Relaxed structures from a DFT study of a Si vacancy near the interface of Si2N2O on Si(001)

They can include metastable forms and reference structures, such as a clean host or a free molecule. Learned potentials proposed many of the starting structures, and made any amorphous part.

A periodic cell (H8N50O25Si160, charge -1, net moment 1 μB), relaxed in r2SCAN:
243
Lattice="11.5491 0 0 0 11.5491 0 -0.0578 0.2343 28.0609" pbc="T T T"
O 7.333 7.487 0.11
N 11.311 0.236 0.178
N 3.481 3.34 0.367
Si 9.483 3.917 0.735
Si 6.514 11.496 0.696
Si 1.365 0.339 0.913
Si 5.87 7.638 0.882
Si 1.345 7.771 0.916
Si 9.685 0.105 1.002
Si 5.073 3.699 0.959
Si 10.456 7.814 1.011
Si 2.053 4.028 1.153
Si 9.599 5.877 2.102
Si 5.932 9.649 2.126
Si 1.872 9.81 2.062
Si 5.768 1.816 2.159
Si 5.55 5.724 2.218
Si 9.507 2.07 2.274
Si 9.736 9.681 2.274
Si 1.641 2.096 2.431
Si 1.891 5.987 2.381
Si 3.858 9.761 3.42
Si 7.617 5.828 3.472
Si 3.743 1.935 3.561
Si 7.6 2.003 3.615
Si 11.447 5.792 3.63
Si 7.762 9.625 3.594
Si 0.068 9.752 3.648
Si 3.783 5.947 3.726
Si 11.341 2.056 3.777
Si 7.668 0.042 4.931
Si 3.757 3.923 4.945
Si 7.645 3.954 4.926
Si 7.658 7.714 4.95
Si 3.758 11.587 4.945
Si 11.486 0.083 5.044
Si 11.495 7.776 4.966
Si 3.797 7.904 4.978
Si 11.448 3.966 5.085
Si 5.718 0.069 6.269
Si 5.707 3.948 6.267
Si 5.727 7.811 6.32
Si 9.549 0.055 6.353
Si 1.849 3.974 6.39
Si 9.52 3.966 6.374
Si 1.851 7.801 6.372
Si 9.572 7.766 6.358
Si 1.858 11.582 6.394
Si 5.74 2.017 7.623
Si 1.895 2.01 7.676
Si 9.565 2.009 7.675
Si 5.678 5.847 7.651
Si 5.701 9.736 7.677
Si 9.563 9.709 7.731
Si 1.765 5.913 7.816
Si 9.575 5.854 7.761
Si 1.732 9.659 7.829
Si 3.83 2.026 9.008
Si 7.643 2.013 9.022
Si 11.513 2.018 9.006
Si 3.774 5.827 9.039
Si 7.603 5.84 9.022
Si 3.773 9.711 9.041
Si 7.613 9.734 9.039
Si 11.369 5.973 9.327
Si 11.347 9.564 9.294
Si 11.505 0.112 10.349
Si 3.9 7.755 10.347
Si 7.796 7.776 10.324
Si 3.829 0.127 10.379
Si 7.662 0.121 10.41
Si 3.811 3.905 10.432
Si 7.665 3.909 10.416
Si 11.521 3.892 10.414
Si 10.09 7.753 11.094
Si 9.62 0.111 11.738
Si 1.894 0.165 11.712
Si 2.013 7.736 11.71
Si 5.844 7.721 11.688
Si 5.733 0.126 11.771
Si 1.886 3.887 11.819
Si 5.742 3.878 11.792
Si 9.615 3.881 11.782
Si 9.751 9.54 12.745
Si 9.69 5.978 12.847
Si 1.93 9.73 12.924
Si 5.754 9.663 12.969
Si 5.805 5.819 13.101
Si 1.963 5.863 13.111
Si 9.653 1.976 13.191
Si 1.899 1.986 13.262
Si 5.735 2.005 13.256
Si 7.786 9.482 14.095
Si 0.016 9.808 14.229
Si 11.508 5.993 14.335
Si 3.815 9.677 14.307
Si 7.8 5.798 14.354
Si 7.746 1.922 14.537
Si 3.902 5.79 14.497
Si -0.023 2.036 14.686
Si 3.805 1.976 14.703
Si 7.732 11.308 15.524
Si 0.004 7.989 15.634
Si 7.65 7.729 15.674
Si 3.801 7.792 15.701
Si 0.015 4.201 15.817
Si 7.861 3.917 15.852
Si 3.838 11.423 15.889
Si 11.466 11.475 15.907
Si 3.834 3.997 16.076
Si 5.908 10.662 16.843
Si 9.585 8.209 16.885
Si 5.691 8.151 17.019
Si 1.873 7.863 17.06
Si 9.402 11.102 17.144
Si 5.932 3.682 17.193
Si 1.855 11.096 17.229
Si 9.76 4.42 17.3
Si 1.814 4.644 17.303
O 9.304 0.99 17.985
N 1.705 6.303 18.017
N 1.923 9.441 17.968
N 9.125 9.579 18.04
N 6.122 2.189 18.225
H 10.092 3.343 18.259
Si 9.788 6.578 18.448
O 5.356 7.259 18.407
O 1.503 3.505 18.474
N 1.952 0.658 18.579
N 6.327 4.688 18.613
Si 6.189 0.485 18.679
N 8.281 7.15 19.086
Si 1.741 2.204 19.398
Si 5.524 5.975 19.408
Si 8.868 1.449 19.465
Si 6.659 3.252 19.48
Si 8.319 8.847 19.463
N 11.037 7.048 19.636
N 4.88 11.208 19.56
Si 3.338 0.344 19.68
Si 1.131 6.555 19.667
Si 1.676 9.456 19.67
N 7.514 0.472 19.857
N 3.386 2.051 19.948
H 7.94 6.67 19.914
O 6.834 9.381 19.929
N 8.258 3.007 19.95
N 4.127 5.138 19.992
O 0.1 9.66 20.031
N 2.122 7.911 20.331
O 10.138 1.161 20.434
Si 4.132 3.411 20.649
N 2.544 10.634 20.592
Si 10.862 8.403 20.713
Si 5.521 10.013 20.725
O 5.723 3.105 20.82
N 1.353 5.312 20.772
O 6.28 6.474 20.825
N 0.82 2.486 20.925
N 9.243 8.796 20.935
Si 3.012 5.471 21.235
N 4.738 8.592 21.423
Si 7.495 0.34 21.575
Si 10.857 2.062 21.579
Si 8.442 3.264 21.663
O 10.054 3.491 21.775
Si 1.35 3.901 21.775
Si 3.085 8.131 21.799
N 3.07 3.875 21.867
N 6.022 11.145 21.971
H 7.705 4.442 22.101
Si 5.916 7.451 22.1
O -0.019 8.189 22.185
Si 2.427 10.784 22.266
N 8.708 10.981 22.334
N 8.038 1.775 22.476
N 3.059 6.583 22.511
Si 8.69 9.297 22.473
N 7.18 8.469 22.743
O 3.611 11.737 22.722
O 1.077 11.428 22.83
N 2.596 9.263 22.977
Si 5.134 0.329 23.214
N 10.751 1.421 23.207
Si 9.131 0.721 23.404
N 5.165 2.042 23.386
H 6.042 2.542 23.424
N 0.803 4.266 23.428
N 5.38 6.391 23.467
H 6.813 8.782 23.643
Si 11.095 8.076 23.744
Si 0.808 1.081 23.889
O 7.935 6.045 23.878
N 10.519 6.501 23.94
N 9.734 9.134 23.912
N 2.191 2.126 23.962
Si 3.77 5.979 23.991
Si 3.866 2.608 24.305
N 3.486 4.318 24.442
Si 11.309 5.101 24.418
Si 6.514 5.97 24.625
Si 2.193 9.362 24.633
Si 1.879 3.681 24.672
Si 9.202 5.943 24.834
N 0.877 8.219 24.84
N 5.402 11.36 24.814
H 1.778 10.699 24.935
N 8.514 11.574 24.905
N 9.867 4.353 25.021
H 5.224 10.411 25.115
O 6.516 4.477 25.256
Si 9.2 10.041 25.28
N 3.202 6.791 25.411
O 0.551 0.713 25.452
O 3.447 9.302 25.736
O 6.426 7.124 25.779
N 0.663 5.535 25.869
Si 1.504 6.987 25.877
N 4.112 2.076 25.976
Si 5.404 0.975 26.077
N 6.849 1.958 26.147
O 8.071 9.194 26.107
O 8.905 6.688 26.25
N 9.78 1.743 26.33
N 1.618 3.244 26.339
O 10.402 10.494 26.288
Si 8.243 0.984 26.377
Si 9.749 3.438 26.455
Si 10.966 0.483 26.553
Si 6.858 3.622 26.621
Si 7.689 7.712 26.616
Si 3.538 7.952 26.656
Si 2.926 2.438 27.156
Si 0.784 4.427 27.263
N 8.358 3.888 27.372
N 1.975 7.678 27.395
O 5.432 11.662 27.468
O 5.776 4.216 27.623
N 10.774 3.993 27.703
O 4.702 8.033 27.738
H 9.988 8.196 27.661
O 2.387 1.02 27.802
N 8.121 0.298 28.018

A periodic cell (H8N50O25Si160), relaxed in r2SCAN:
243
Lattice="11.5491 0 0 0 11.5491 0 -0.0578 0.2343 28.0609" pbc="T T T"
O 7.34 7.487 0.105
N 11.323 0.235 0.182
N 3.495 3.326 0.382
Si 9.49 3.915 0.738
Si 6.529 11.496 0.692
Si 1.377 0.333 0.916
Si 5.879 7.639 0.875
Si 1.363 7.763 0.919
Si 9.695 0.104 1.001
Si 5.09 3.697 0.958
Si 10.473 7.808 1.012
Si 2.068 4.013 1.167
Si 9.617 5.873 2.105
Si 5.954 9.649 2.121
Si 1.891 9.804 2.065
Si 5.803 1.82 2.162
Si 5.576 5.721 2.21
Si 9.522 2.065 2.28
Si 9.751 9.678 2.272
Si 1.918 5.979 2.389
Si 1.671 2.076 2.458
Si 3.889 9.759 3.416
Si 7.638 5.823 3.475
Si 3.8 1.926 3.572
Si 7.625 1.996 3.638
Si 11.467 5.783 3.629
Si 7.78 9.62 3.595
Si 0.083 9.747 3.645
Si 3.822 5.943 3.725
Si 11.352 2.042 3.787
Si 7.666 3.956 4.941
Si 3.802 3.924 4.951
Si 7.68 7.709 4.95
Si 11.521 7.77 4.958
Si 3.858 7.902 4.97
Si 3.841 11.573 4.956
Si 7.697 11.576 4.952
Si 11.499 0.065 5.056
Si 11.459 3.959 5.088
Si 1.916 0.09 6.339
Si 5.739 3.933 6.3
Si 1.904 7.809 6.327
Si 5.787 11.546 6.342
Si 1.876 3.977 6.365
Si 9.536 3.964 6.394
Si 5.773 7.789 6.351
Si 9.595 7.755 6.352
Si 9.566 11.58 6.392
Si 5.753 1.98 7.632
Si 1.915 2.036 7.673
Si 9.572 2.002 7.691
Si 5.705 5.837 7.695
Si 1.916 9.719 7.707
Si 1.817 5.924 7.764
Si 9.554 5.867 7.776
Si 5.855 9.642 7.802
Si 9.587 9.662 7.771
Si 7.644 1.912 9.025
Si 3.84 2.025 9.014
Si 11.527 2.108 9.004
Si 3.776 5.824 9.05
Si 7.617 5.768 9.105
Si 3.858 9.712 9.056
Si 0.002 9.779 9.082
Si 11.408 6.029 9.235
Si 7.774 9.518 9.288
Si 3.862 0.131 10.387
Si 0.018 0.21 10.357
Si 7.609 3.796 10.412
Si 3.778 3.903 10.439
Si 11.487 3.987 10.437
Si 3.806 7.755 10.351
Si 7.703 11.587 10.447
Si 7.793 7.46 10.72
Si 11.358 8.068 10.688
Si 1.939 0.201 11.735
Si 1.91 7.831 11.734
Si 9.677 11.645 11.731
Si 5.692 3.844 11.81
Si 1.851 3.934 11.831
Si 9.539 3.89 11.761
Si 5.688 7.651 11.751
Si 5.755 11.639 11.788
Si 9.919 9.474 12.634
Si 9.261 6.008 12.772
Si 5.784 9.625 12.983
Si 2.012 9.792 12.989
Si 1.822 5.92 13.111
Si 9.653 1.98 13.185
Si 5.625 5.763 13.159
Si 1.885 2.027 13.27
Si 5.712 1.973 13.266
Si 7.871 9.407 14.014
Si 11.282 6.106 14.202
Si 0.063 9.855 14.237
Si 7.6 5.732 14.431
Si 3.873 9.702 14.358
Si 7.733 1.883 14.521
Si 3.735 5.786 14.535
Si 3.783 1.977 14.716
Si 11.504 2.085 14.682
Si 7.756 11.247 15.469
Si 11.506 8.016 15.609
Si 11.456 4.292 15.732
Si 7.624 7.715 15.67
Si 3.77 7.8 15.721
Si 7.797 3.854 15.874
Si 3.843 11.438 15.923
Si 11.453 11.519 15.906
Si 3.756 3.987 16.097
Si 5.922 10.656 16.833
Si 9.559 8.209 16.885
Si 5.671 8.155 17.022
Si 1.831 7.866 17.054
Si 9.391 11.1 17.135
Si 5.869 3.666 17.207
Si 1.835 11.102 17.228
Si 9.704 4.426 17.287
Si 1.733 4.659 17.279
O 9.262 0.989 17.965
N 1.662 6.308 18.008
N 1.87 9.444 17.957
N 9.103 9.581 18.03
N 6.084 2.183 18.231
H 10.09 3.33 18.201
O 1.397 3.497 18.422
O 5.349 7.261 18.405
Si 9.769 6.581 18.452
N 1.919 0.664 18.571
N 6.299 4.682 18.606
Si 6.179 0.483 18.678
N 8.26 7.16 19.076
Si 1.702 2.218 19.374
Si 5.507 5.975 19.407
Si 8.851 1.449 19.457
Si 6.638 3.249 19.478
Si 8.3 8.853 19.463
N 4.86 11.214 19.543
N 11.015 7.047 19.639
Si 3.316 0.359 19.666
Si 1.111 6.559 19.671
Si 1.651 9.462 19.669
N 7.501 0.472 19.854
N 3.358 2.077 19.905
N 8.242 3.01 19.937
H 7.91 6.677 19.898
O 6.814 9.388 19.917
N 4.107 5.144 19.985
O 0.077 9.661 20.034
N 2.105 7.916 20.323
O 10.129 1.166 20.413
Si 4.112 3.418 20.636
N 2.528 10.643 20.58
Si 10.842 8.403 20.717
Si 5.502 10.017 20.717
O 5.702 3.105 20.816
N 1.341 5.31 20.767
O 6.269 6.474 20.819
N 0.806 2.491 20.916
N 9.223 8.798 20.933
Si 2.999 5.473 21.235
N 4.725 8.592 21.413
Si 7.483 0.341 21.572
Si 10.844 2.064 21.568
Si 8.429 3.267 21.654
O 10.041 3.493 21.761
Si 1.339 3.899 21.775
Si 3.073 8.132 21.794
N 3.059 3.874 21.863
N 6.007 11.147 21.96
H 7.69 4.445 22.088
Si 5.905 7.453 22.095
O -0.032 8.186 22.183
Si 2.417 10.789 22.258
N 8.695 10.983 22.334
N 8.03 1.777 22.467
N 3.05 6.585 22.509
Si 8.677 9.299 22.476
O 3.602 0.19 22.716
N 7.166 8.473 22.741
O 1.069 11.433 22.823
N 2.584 9.267 22.968
Si 5.125 0.33 23.209
N 10.743 1.425 23.197
Si 9.125 0.725 23.399
N 5.16 2.042 23.383
H 6.037 2.543 23.413
N 0.798 4.265 23.43
N 5.375 6.391 23.462
H 6.794 8.787 23.639
Si 11.09 8.076 23.745
Si 0.801 1.086 23.882
O 7.936 6.05 23.873
N 10.52 6.501 23.946
N 9.729 9.136 23.912
N 2.188 2.129 23.962
Si 3.767 5.979 23.988
Si 3.863 2.61 24.302
N 3.484 4.319 24.439
Si 11.309 5.102 24.424
Si 6.513 5.975 24.619
Si 2.19 9.364 24.628
Si 1.878 3.683 24.674
Si 9.199 5.943 24.833
N 0.876 8.219 24.839
N 5.403 11.362 24.81
H 1.774 10.701 24.931
N 8.518 11.58 24.904
N 9.866 4.354 25.027
H 5.229 10.412 25.112
O 6.524 4.484 25.256
Si 9.202 10.046 25.28
O 0.549 0.717 25.446
N 3.203 6.791 25.41
O 3.446 9.304 25.731
O 6.424 7.133 25.771
N 0.668 5.532 25.875
Si 1.505 6.987 25.876
N 4.117 2.076 25.974
Si 5.411 0.977 26.072
N 6.856 1.961 26.147
O 8.073 9.201 26.11
O 8.902 6.69 26.248
N 9.787 1.745 26.34
N 1.628 3.244 26.347
O 10.404 10.497 26.291
Si 8.251 0.988 26.376
Si 9.754 3.44 26.46
Si 10.972 0.484 26.553
Si 6.865 3.626 26.618
Si 7.689 7.717 26.608
Si 3.543 7.954 26.651
Si 2.936 2.434 27.157
Si 0.793 4.423 27.271
N 8.363 3.889 27.38
N 1.981 7.677 27.396
O 5.442 11.67 27.47
O 5.778 4.22 27.617
N 10.781 3.992 27.71
O 4.703 8.037 27.739
H 10.008 8.185 27.662
O 2.397 1.018 27.808
N 8.132 0.299 28.02

A periodic cell (H8N50O25Si160), relaxed in r2SCAN:
243
Lattice="11.5491 0 0 0 11.5491 0 -0.0578 0.2343 28.0609" pbc="T T T"
O 7.346 7.484 0.109
N 11.326 0.233 0.177
N 3.496 3.334 0.379
Si 9.498 3.914 0.735
Si 6.541 11.498 0.701
Si 1.379 0.338 0.91
Si 5.885 7.634 0.88
Si 1.363 7.77 0.915
Si 9.703 0.101 0.998
Si 5.088 3.692 0.97
Si 10.475 7.808 1.009
Si 2.066 4.026 1.154
Si 9.623 5.872 2.103
Si 5.96 9.645 2.126
Si 1.894 9.81 2.058
Si 5.806 1.816 2.181
Si 5.58 5.719 2.222
Si 9.53 2.063 2.272
Si 9.76 9.677 2.27
Si 1.659 2.094 2.435
Si 1.915 5.986 2.379
Si 3.887 9.754 3.41
Si 3.77 1.907 3.55
Si 7.649 5.823 3.48
Si 7.648 2.015 3.643
Si 11.473 5.788 3.627
Si 7.794 9.62 3.596
Si 0.091 9.748 3.643
Si 3.808 5.936 3.72
Si 11.356 2.049 3.781
Si 3.832 3.893 4.91
Si 3.763 11.565 4.949
Si 7.684 11.586 4.935
Si 11.495 0.072 5.046
Si 7.732 3.975 4.967
Si 7.698 7.707 4.954
Si 11.531 7.772 4.959
Si 3.842 7.899 4.961
Si 11.489 3.962 5.085
Si 5.724 0.069 6.261
Si 1.926 3.882 6.322
Si 5.769 3.94 6.259
Si 1.902 7.772 6.344
Si 5.766 7.806 6.313
Si 9.562 0.079 6.361
Si 9.617 7.773 6.365
Si 1.85 11.534 6.409
Si 9.618 4.035 6.456
Si 5.758 2.013 7.618
Si 5.82 5.839 7.635
Si 1.916 1.966 7.677
Si 9.583 2.032 7.689
Si 1.985 5.817 7.684
Si 5.671 9.736 7.659
Si 9.505 9.716 7.723
Si 1.711 9.59 7.85
Si 9.771 5.959 7.889
Si 3.848 1.997 9.005
Si 7.652 2.036 9.023
Si 11.528 1.997 9.006
Si 3.92 5.778 9.001
Si 7.722 5.877 9.049
Si 3.753 9.68 9.043
Si 7.557 9.769 9.036
Si 0.265 5.957 9.311
Si 11.249 9.546 9.297
Si 3.841 7.701 10.312
Si 7.656 7.83 10.339
Si 3.804 0.099 10.374
Si 11.467 0.092 10.392
Si 7.627 0.151 10.414
Si 0.053 3.882 10.436
Si 3.847 3.876 10.424
Si 7.692 3.934 10.416
Si 9.797 8.012 11.315
Si 1.786 7.483 11.421
Si 5.733 7.726 11.708
Si 1.872 11.628 11.717
Si 5.698 0.132 11.775
Si 9.57 0.198 11.757
Si 1.936 3.8 11.844
Si 5.763 3.878 11.792
Si 9.651 3.958 11.752
Si 9.702 6.044 12.848
Si 1.805 9.548 12.773
Si 9.61 9.71 12.899
Si 5.668 9.672 12.974
Si 1.958 5.809 13.075
Si 5.786 5.82 13.1
Si 9.646 2.061 13.194
Si 1.894 1.906 13.273
Si 5.72 2.01 13.258
Si 7.655 9.541 14.174
Si 3.689 9.61 14.238
Si -0.006 9.805 14.223
Si 7.782 5.843 14.348
Si -0.027 6.009 14.326
Si 7.729 1.961 14.536
Si 3.883 5.779 14.487
Si 3.789 1.951 14.706
Si 11.517 2.039 14.687
Si -0.016 7.996 15.637
Si 7.669 11.368 15.571
Si 7.619 7.749 15.697
Si 3.772 7.777 15.695
Si 7.843 3.954 15.845
Si -0.004 4.21 15.806
Si 3.764 11.376 15.838
Si 11.442 11.475 15.902
Si 3.805 3.984 16.069
Si 5.834 10.675 16.846
Si 9.566 8.216 16.891
Si 5.657 8.16 17.024
Si 1.853 7.863 17.065
Si 9.373 11.109 17.146
Si 5.911 3.696 17.189
Si 1.821 11.094 17.234
Si 9.743 4.433 17.291
Si 1.793 4.649 17.303
O 9.309 0.997 17.985
N 1.685 6.304 18.016
N 1.903 9.44 17.969
N 9.108 9.585 18.038
N 6.112 2.2 18.212
H 10.069 3.343 18.234
O 5.325 7.265 18.406
O 1.475 3.504 18.461
Si 9.774 6.583 18.453
N 1.935 0.658 18.575
N 6.311 4.697 18.606
Si 6.157 0.497 18.685
N 8.264 7.153 19.083
Si 1.722 2.207 19.394
Si 5.505 5.98 19.408
Si 8.857 1.454 19.463
Si 6.649 3.26 19.473
Si 8.302 8.849 19.467
N 11.024 7.048 19.636
N 4.861 11.217 19.576
Si 3.317 0.347 19.686
Si 1.118 6.555 19.673
Si 1.66 9.455 19.675
N 7.498 0.478 19.846
N 3.369 2.057 19.934
N 8.249 3.015 19.943
H 7.922 6.673 19.911
O 6.818 9.387 19.92
N 4.111 5.138 19.986
O 0.083 9.658 20.026
N 2.111 7.911 20.331
O 10.124 1.165 20.433
Si 4.119 3.412 20.642
N 2.525 10.636 20.593
Si 10.848 8.403 20.715
Si 5.511 10.016 20.732
O 5.711 3.104 20.808
N 1.343 5.311 20.774
O 6.267 6.477 20.82
N 0.809 2.487 20.922
N 9.229 8.794 20.934
Si 3.003 5.47 21.236
N 4.729 8.593 21.424
Si 7.49 0.34 21.57
Si 10.847 2.065 21.579
Si 8.434 3.268 21.66
O 10.046 3.495 21.771
Si 1.342 3.898 21.776
Si 3.077 8.129 21.801
N 3.062 3.872 21.864
N 6.021 11.143 21.973
H 7.692 4.444 22.096
Si 5.909 7.452 22.101
O -0.027 8.19 22.183
Si 2.422 10.782 22.27
N 8.705 10.982 22.329
N 8.034 1.775 22.469
N 3.056 6.58 22.512
Si 8.684 9.298 22.475
N 7.171 8.472 22.742
O 3.612 11.727 22.727
O 1.074 11.428 22.833
N 2.588 9.26 22.978
Si 5.135 0.325 23.219
N 10.749 1.424 23.205
Si 9.13 0.722 23.4
N 5.167 2.038 23.384
H 6.046 2.538 23.413
N 0.803 4.262 23.431
N 5.38 6.39 23.467
H 6.798 8.795 23.636
Si 11.095 8.076 23.745
Si 0.808 1.084 23.887
O 7.937 6.047 23.877
N 10.523 6.501 23.941
N 9.732 9.134 23.912
N 2.196 2.124 23.962
Si 3.772 5.976 23.991
Si 3.872 2.607 24.304
N 3.49 4.316 24.438
Si 11.312 5.102 24.421
Si 6.516 5.974 24.625
Si 2.196 9.362 24.637
Si 1.885 3.679 24.67
Si 9.204 5.943 24.832
N 0.878 8.22 24.842
N 5.407 11.361 24.822
H 1.786 10.701 24.939
N 8.52 11.576 24.903
N 9.87 4.353 25.024
H 5.22 10.413 25.125
O 6.522 4.485 25.266
Si 9.205 10.043 25.28
N 3.206 6.788 25.412
O 0.559 0.717 25.451
O 3.454 9.299 25.737
O 6.428 7.133 25.776
N 0.667 5.536 25.873
Si 1.508 6.988 25.876
N 4.123 2.079 25.977
Si 5.416 0.978 26.081
N 6.862 1.96 26.149
O 8.079 9.2 26.114
O 8.908 6.69 26.248
N 9.791 1.743 26.334
N 1.633 3.247 26.342
O 10.409 10.496 26.288
Si 8.255 0.985 26.375
Si 9.759 3.438 26.457
Si 10.976 0.482 26.55
Si 6.87 3.623 26.624
Si 7.695 7.716 26.611
Si 3.547 7.948 26.655
Si 2.94 2.439 27.156
Si 0.795 4.427 27.263
N 8.37 3.888 27.379
N 1.983 7.677 27.395
O 5.445 11.679 27.485
O 5.791 4.206 27.636
N 10.787 3.989 27.706
O 4.706 8.025 27.747
H 10.007 8.185 27.66
O 2.402 1.022 27.806
N 8.139 0.296 28.019

A periodic cell (H8N50O25Si160, charge +1, net moment 1 μB), relaxed in r2SCAN:
243
Lattice="11.5491 0 0 0 11.5491 0 -0.0578 0.2343 28.0609" pbc="T T T"
O 7.358 7.484 0.103
N 11.331 0.244 0.172
N 3.506 3.347 0.366
Si 9.498 3.928 0.719
Si 6.55 11.507 0.687
Si 1.384 0.351 0.901
Si 5.103 3.715 0.935
Si 5.898 7.643 0.869
Si 1.371 7.782 0.906
Si 9.708 0.116 0.989
Si 10.483 7.824 0.995
Si 2.078 4.041 1.139
Si 1.905 9.824 2.043
Si 5.829 1.846 2.144
Si 9.631 5.888 2.085
Si 5.974 9.658 2.109
Si 5.595 5.728 2.203
Si 9.536 2.084 2.258
Si 9.767 9.692 2.257
Si 1.672 2.112 2.422
Si 1.927 5.999 2.368
Si 3.904 9.779 3.384
Si 3.802 1.955 3.511
Si 7.66 5.839 3.462
Si 7.654 2.037 3.624
Si 11.481 5.803 3.607
Si 7.802 9.639 3.582
Si 0.102 9.769 3.623
Si 3.828 5.955 3.698
Si 11.363 2.076 3.76
Si 3.826 0.068 4.891
Si 7.702 0.061 4.916
Si 3.832 3.925 4.902
Si 7.706 7.723 4.934
Si -0.004 7.791 4.931
Si 3.871 7.918 4.927
Si 11.512 0.1 5.018
Si 7.725 3.993 4.951
Si 11.486 3.985 5.072
Si 1.919 0.097 6.304
Si 5.756 0.081 6.256
Si 9.581 0.098 6.34
Si 1.918 3.942 6.316
Si 5.765 3.954 6.251
Si 1.93 7.807 6.292
Si 5.782 7.818 6.302
Si 9.63 7.784 6.332
Si 9.608 4.043 6.434
Si 5.763 2.025 7.609
Si 5.787 5.852 7.628
Si 1.924 2.021 7.661
Si 9.588 2.047 7.679
Si 1.947 5.884 7.686
Si 1.88 9.714 7.674
Si 5.746 9.74 7.659
Si 9.559 9.719 7.692
Si 9.723 5.973 7.856
Si 3.851 2.021 8.995
Si 7.655 2.03 9.013
Si -0.016 2.069 8.995
Si 3.88 5.799 8.998
Si 7.689 5.847 9.039
Si 3.815 9.713 9.02
Si 11.497 9.802 9.001
Si 7.635 9.756 9.052
Si 0.172 6.018 9.286
Si 3.758 7.727 10.293
Si 7.568 7.788 10.333
Si 3.821 0.119 10.363
Si 7.637 0.143 10.408
Si 11.521 0.154 10.367
Si 0.023 3.947 10.439
Si 3.822 3.893 10.419
Si 7.665 3.914 10.422
Si 1.709 7.562 11.447
Si 1.897 0.113 11.717
Si 9.595 0.153 11.713
Si 5.638 7.707 11.714
Si 5.708 0.128 11.771
Si 1.909 3.828 11.838
Si 5.734 3.865 11.792
Si 9.616 3.89 11.76
Si 9.391 7.767 11.77
Si 1.802 9.592 12.789
Si 9.65 9.72 12.945
Si 5.655 9.663 12.962
Si 1.894 5.834 13.065
Si 5.73 5.796 13.111
Si 9.578 5.837 13.07
Si 9.652 1.993 13.193
Si 1.89 1.931 13.274
Si 5.711 1.997 13.261
Si 7.624 9.483 14.182
Si 3.686 9.611 14.248
Si 0.016 9.796 14.271
Si 11.499 5.975 14.386
Si 7.723 1.918 14.53
Si 7.656 5.745 14.47
Si 3.823 5.776 14.486
Si 3.782 1.95 14.71
Si 11.517 2.023 14.695
Si 7.669 11.332 15.574
Si 7.599 7.712 15.731
Si 3.757 7.771 15.696
Si -0.027 7.975 15.664
Si -0.002 4.175 15.848
Si 3.759 11.375 15.845
Si 7.82 3.863 15.91
Si 11.442 11.474 15.929
Si 3.788 3.978 16.073
Si 9.555 8.195 16.909
Si 5.82 10.653 16.852
Si 5.636 8.145 17.039
Si 1.849 7.849 17.082
Si 5.882 3.659 17.215
Si 1.822 11.082 17.249
Si 9.371 11.089 17.158
Si 9.738 4.4 17.326
Si 1.794 4.633 17.328
O 9.286 0.984 17.977
N 1.684 6.292 18.026
N 1.904 9.428 17.973
N 9.102 9.566 18.043
N 6.08 2.178 18.238
H 10.089 3.319 18.27
O 5.308 7.248 18.411
O 1.488 3.491 18.483
Si 9.771 6.562 18.473
N 1.942 0.648 18.58
N 6.296 4.679 18.61
Si 6.155 0.482 18.698
N 8.258 7.137 19.088
Si 1.728 2.191 19.413
Si 5.493 5.963 19.417
Si 8.852 1.443 19.465
Si 6.639 3.247 19.488
Si 8.298 8.832 19.479
N 11.02 7.037 19.644
N 4.86 11.188 19.566
Si 3.321 0.33 19.694
Si 1.115 6.545 19.688
Si 1.657 9.444 19.683
N 7.497 0.461 19.848
N 8.242 3.002 19.941
H 7.904 6.657 19.911
O 6.813 9.372 19.915
N 3.375 2.037 19.952
N 4.102 5.122 19.993
O 0.077 9.648 20.016
N 2.106 7.9 20.336
O 10.127 1.154 20.421
N 2.523 10.623 20.596
Si 4.116 3.397 20.659
Si 10.847 8.398 20.721
Si 5.51 9.998 20.736
O 5.71 3.102 20.827
N 1.336 5.299 20.782
O 6.265 6.465 20.819
N 0.81 2.471 20.929
N 9.226 8.782 20.94
Si 2.997 5.458 21.246
N 4.726 8.578 21.421
Si 7.488 0.329 21.573
Si 10.844 2.051 21.576
Si 8.434 3.26 21.66
O 10.046 3.484 21.76
Si 1.336 3.885 21.785
Si 3.076 8.119 21.807
N 3.055 3.861 21.872
N 6.016 11.135 21.968
H 7.697 4.439 22.095
Si 5.907 7.441 22.102
O -0.021 8.201 22.185
Si 2.421 10.774 22.273
N 8.704 10.973 22.329
N 8.035 1.766 22.464
N 3.052 6.571 22.516
Si 8.681 9.29 22.482
N 7.165 8.472 22.738
O 3.611 11.729 22.713
O 1.071 11.418 22.832
N 2.596 9.255 22.982
Si 5.131 0.322 23.215
N 10.747 1.415 23.201
Si 9.13 0.715 23.398
N 5.167 2.035 23.377
H 6.047 2.531 23.421
N 0.8 4.252 23.433
N 5.38 6.384 23.464
H 6.781 8.803 23.625
Si 11.1 8.08 23.748
Si 0.809 1.078 23.884
O 7.944 6.06 23.865
N 10.532 6.503 23.933
N 9.732 9.13 23.916
N 2.197 2.118 23.959
Si 3.774 5.97 23.995
Si 3.873 2.604 24.299
N 3.49 4.311 24.438
Si 11.316 5.104 24.419
Si 6.524 5.971 24.615
Si 2.204 9.364 24.64
Si 1.885 3.672 24.668
Si 9.209 5.949 24.822
N 0.882 8.227 24.846
N 5.406 11.359 24.816
H 1.804 10.707 24.938
N 8.52 11.576 24.901
N 9.871 4.358 25.016
H 5.229 10.41 25.121
O 6.541 4.473 25.235
Si 9.204 10.043 25.282
O 0.561 0.711 25.447
N 3.211 6.787 25.412
O 3.464 9.3 25.736
O 6.432 7.119 25.775
N 0.67 5.54 25.869
Si 1.512 6.991 25.874
N 4.128 2.08 25.971
Si 5.418 0.977 26.074
N 6.863 1.961 26.145
O 8.072 9.201 26.109
O 8.917 6.695 26.239
N 9.795 1.747 26.326
N 1.632 3.245 26.34
O 10.405 10.498 26.292
Si 8.259 0.99 26.367
Si 9.762 3.442 26.448
Si 10.977 0.485 26.545
Si 6.874 3.628 26.605
Si 7.699 7.713 26.603
Si 3.556 7.948 26.652
Si 2.946 2.445 27.149
Si 0.798 4.431 27.255
N 8.37 3.892 27.369
N 1.991 7.68 27.393
O 5.451 11.678 27.477
O 5.788 4.24 27.595
H 10.015 8.199 27.646
N 10.789 3.995 27.698
O 4.715 8.03 27.743
O 2.412 1.029 27.803
N 8.146 0.305 28.013
